HISS+SOC predicts that the (100) surface of K2NaSbO4 in I-4 (9.2 Å film) (remark: doubtful: it includes the strain energy of another functional's geometry) has a surface energy σ of 0.35 J/m2. r2SCAN+SOC gives BiZr2Sc(001) surface in Cmcm, no. 63 (8.5 Å thin film) (remark: doubtful: it includes the strain energy of another functional's geometry) a surface energy σ of 1.41 J/m2. SOGGA gives the (010) surface of Hf4Zr2CN5 in C2/m (9.6 Å film) (remark: doubtful: it includes the strain energy of another functional's geometry) a surface energy σ of 3.18 J/m2. DFT (r2SCAN) predicts that Ti2Se(100) surface in C2/m, no. 12 (6.9 Å thin film) has a surface energy σ of 1.03 J/m2. PET-OMAD-S (machine-learned potential) predicts that RuW2Se4(001) surface in P-1, no. 2 (13.4 Å thin film) has a surface energy σ of 0.20 J/m2. DFT (PBEsol) gives NiTa8(110) surface in I4/mmm, no. 139 (20.2 Å thin film) a surface energy σ of 2.80 J/m2. HSEsol gives GaY3Se2(010) surface in Immm, no. 71 (14.4 Å thin film) (remark: doubtful: it includes the strain energy of another functional's geometry) a surface energy σ of 0.78 J/m2. r2SCAN+rVV10 gives Al6Co5Fe(010) surface in Cmmm, no. 65 (18.0 Å thin film) a surface energy σ of 2.88 J/m2. rVV10 predicts that GaSc3Y2N6(100) surface in C2/m, no. 12 (20.6 Å thin film) (remark: doubtful: it includes the strain energy of another functional's geometry) has a surface energy σ of 1.12 J/m2. MS-B86bl gives AlPt2Ti(110) surface in P4/mmm, no. 123 (6.0 Å thin film) (remark: doubtful: it includes the strain energy of another functional's geometry) a surface energy σ of 1.86 J/m2. hybrid DFT (HSE06) predicts that MoNbTi(11-20) surface in P3m1, no. 156 (11.2 Å thin film) (remark: doubtful: it includes the strain energy of another functional's geometry) has a surface energy σ of 2.44 J/m2. DFT (r2SCAN) gives CuV4Te8(001) surface in F-43m, no. 216 (10.7 Å thin film) a surface energy σ of 0.37 J/m2. MS-B86bl predicts that KCsSiH6(110) surface in F-43m, no. 216 (11.4 Å thin film) (remark: doubtful: it includes the strain energy of another functional's geometry) has a surface energy σ of 0.10 J/m2. DFT (PBEsol) gives ordered InAs0.5Sb0.5(100) surface in P4/nmm, no. 129 (8.5 Å thin film) a surface energy σ of 0.39 J/m2. DFT (LDA) gives IrBaGe(100) surface in P4/nmm, no. 129 (8.4 Å thin film) (remark: doubtful: it includes the strain energy of another functional's geometry) a surface energy σ of 0.99 J/m2. PET-OMat-S (machine-learned potential) predicts that TbHO2(010) surface in P2_1/m, no. 11 (7.3 Å thin film) has a surface energy σ of 0.90 J/m2. MS-PBEl gives ScYSe2(10-10) surface in P-3m1, no. 164 (9.9 Å thin film) a surface energy σ of 0.68 J/m2. DFT (PBEsol) predicts that Au2YMg(110) surface in P4/mmm, no. 123 (9.6 Å thin film) has a surface energy σ of 0.96 J/m2. r2SCAN+rVV10 gives ordered Hf0.5Zr0.5Ga(100) surface in I-4m2, no. 119 (9.6 Å thin film) a surface energy σ of 2.38 J/m2. hybrid DFT (HSE06) gives the (110) surface of Zr2Ag3 in I4/mmm (9.5 Å film) (remark: doubtful: it includes the strain energy of another functional's geometry) a surface energy σ of 1.48 J/m2. PET-OMAD-S (machine-learned potential) predicts that PdCs2Te2(100) surface in Immm, no. 71 (8.1 Å thin film) has a surface energy σ of 0.46 J/m2. MACE-MPA-0 (machine-learned potential) predicts that Sn2NiRuTa2(110) surface in I-42d, no. 122 (4.3 Å thin film) has a surface energy σ of 1.53 J/m2. DFT (PBEsol) gives Bi2SrO6(10-11) surface in P6_3/mcm, no. 193 (6.6 Å thin film) a surface energy σ of 1.03 J/m2. DFT (LDA) gives AlRu3Sc2(010) surface in Cmmm, no. 65 (6.6 Å thin film) (remark: doubtful: it includes the strain energy of another functional's geometry) a surface energy σ of 2.38 J/m2.